* Li₂TeCl₆ [P3̄1m]: r²SCAN+rVV10 formation energy per atom -1.38 eV atom⁻¹